Computed values

Ba₂RbGeO₄F (I4/mcm); DFT-r2SCAN; density: 5.38 g/cm³; energy above competing phases: 12 meV/atom; cohesive energy: 5.04 eV/atom
NF3 (I-43d); r2SCAN+rVV10; energy of formation: -0.6 eV per atom
CuNiMoNb₅B₆ (Cm), (114) facet, no spin; DFT-r2SCAN; surface energy: 3.0 J/m²
MgGeTeO₆ (P312), temperature: 300, grain: 20; DFT-r2SCAN; lattice thermal conductivity in its best direction at 300 K by the Boltzmann equation in r2SCAN: 15.86 W/(m K); mean lattice thermal conductivity with one isotope of each element at 300 K by the Boltzmann equation in r2SCAN: 13.28 W/(m K); share of the heat-carrying phonons' scattering that is by four-phonon collisions at 300 K by the Boltzmann equation in r2SCAN: 3.9 %; free path beyond which half of the heat is carried at 300 K by the Boltzmann equation in r2SCAN: 42.1 nm; lattice thermal conductivity along a at 300 K by the Boltzmann equation in r2SCAN: 15.86 W/(m K); lattice thermal conductivity along b at 300 K by the Boltzmann equation in r2SCAN: 15.86 W/(m K)
Sc₂SbS (Pnma); DFT-r2SCAN; shear modulus: 52 GPa; Young's modulus: 130 GPa
Zr3Al2SiN (Fd-3m), (110) surface; DFT-r2SCAN; surface energy: 1.7 J/m²
ScCdCuTl₂Te₄ (P3m1), temperature: 300; DFT-r2SCAN; lattice thermal conductivity in its best direction at 300 K by the Boltzmann equation in r2SCAN: 0.88 W/(m K); mean lattice thermal conductivity with one isotope of each element at 300 K by the Boltzmann equation in r2SCAN: 0.67 W/(m K); share of the heat-carrying phonons' scattering that is by four-phonon collisions at 300 K by the Boltzmann equation in r2SCAN: 19.1 %; free path beyond which half of the heat is carried at 300 K by the Boltzmann equation in r2SCAN: 4.3 nm; lattice thermal conductivity along a at 300 K by the Boltzmann equation in r2SCAN: 0.88 W/(m K); lattice thermal conductivity along b at 300 K by the Boltzmann equation in r2SCAN: 0.88 W/(m K)
Ag₃NaSi₂O₆ (Pca2₁); r2SCAN+rVV10; energy of formation: -1.8 eV per atom
1T-GeS2 (P-3m1); G0W0 from r2SCAN (with r2SCAN's spin-orbit coupling added); computed least direct gap by G0W0 with spin-orbit coupling: 2.13 eV; computed excess of the least direct gap over the band gap by G0W0 with spin-orbit coupling: 0.62 eV
Al₄Cu₁₂Ge₃SiS₂₀ (P1); DFT-r2SCAN; density: 4.02 g/cm³; energy above competing phases: 25 meV/atom; cohesive energy: 4.04 eV/atom
calcite-type AlBO₃ (R3̄c); Slack's formula on r2SCAN's elastic constants; lattice thermal conductivity at 300 K by Slack's formula: 50.4 W/(m K)
Au₃Ag₃Ge₁₀P₁₂ (R3m); DFT-r2SCAN; bulk modulus: 77 GPa
ZnBa₂S₃ (Pnma); r2SCAN, without spin-orbit coupling, over all directions; mean electron mass: 0.59 electron masses
half-Heusler SnIrNb, gap: HSE06, wavelength: 365, period: 100, width: 30, height: 150; an index that was given by hand (remark: a lower bound, with an index that was given by hand); wire-grid extinction ratio at 365 nm: 67.6 dB
InLiTe₂ (Pna2₁); GW (G0W0 from r2SCAN); computed band gap: 2.8 eV [experiment: InLiTe2 (tetragonal, I-42d): band gap = 1.5 eV (direct)]
FeAl3N4 (P-43m); DFT-r2SCAN; computed band gap: 1.7 eV